DFT results

PET-MAD-S 1.6 (machine-learned potential) run on Zr4Si7Ge (space group #8) finished: transverse speed of sound in a polycrystal = 4.131 km/s, elastic Debye temperature = 528.0 K
DFT (PBEsol) run on Ru4HfSi3 (space group #229) finished: transverse speed of sound in a polycrystal = 3.364 km/s, elastic Debye temperature = 472.4 K
HSE06 hybrid DFT run on MgGdPtGe2 (space group #119) finished: transverse speed of sound in a polycrystal = 2.536 km/s, elastic Debye temperature = 315.4 K
DFT (PBEsol) run on Cs4KNaAt6 (space group C2/m) finished: transverse speed of sound in a polycrystal = 0.950 km/s, elastic Debye temperature = 84.47 K
DFT (PBEsol) run on CsRbLi2BrCl3 (space group #8) finished: transverse speed of sound in a polycrystal = 1.664 km/s, elastic Debye temperature = 180.7 K
PET-OMat-S (machine-learned potential) run on Ti2CoPtNi2Zn2 (space group #21) finished: transverse speed of sound in a polycrystal = 2.572 km/s, elastic Debye temperature = 364.0 K
MACE-MPA-0 (machine-learned potential) run on Ti3RuZnCd (space group #139) finished: transverse speed of sound in a polycrystal = 2.239 km/s, elastic Debye temperature = 296.0 K
PET-MAD-S 1.6 (machine-learned potential) run on Sr4Sc4In3Ga (space group #107) finished: transverse speed of sound in a polycrystal = 2.252 km/s, elastic Debye temperature = 236.3 K
DFT (PBEsol) run on InAlPSb (space group #6) finished: transverse speed of sound in a polycrystal = 2.560 km/s, elastic Debye temperature = 283.5 K
HSE06 hybrid DFT run on GaB2P3 (space group #156) finished: transverse speed of sound in a polycrystal = 5.473 km/s, elastic Debye temperature = 739.9 K
PET-OMat-S (machine-learned potential) run on AlGaP2Te6Se2 (space group P1) finished: transverse speed of sound in a polycrystal = 1.397 km/s, elastic Debye temperature = 143.7 K
DFT (PBEsol) run on Li6TePo2 (space group Immm) finished: transverse speed of sound in a polycrystal = 1.903 km/s, elastic Debye temperature = 218.5 K
DFT (PBEsol) run on Cs2BaCaZnSe4 (space group #8) finished: transverse speed of sound in a polycrystal = 1.478 km/s, elastic Debye temperature = 149.9 K
DFT (PBEsol) run on CaYAuTe3 (space group #63) finished: transverse speed of sound in a polycrystal = 1.461 km/s, elastic Debye temperature = 161.2 K
DFT (PBEsol) run on Mn2Fe2Ni (space group #107) (remark: doubtful) finished: transverse speed of sound in a polycrystal = 3.525 km/s, elastic Debye temperature = 531.8 K
MACE-MPA-0 (machine-learned potential) run on La2Bi2O4SeS (space group Pm) finished: transverse speed of sound in a polycrystal = 1.744 km/s, elastic Debye temperature = 211.3 K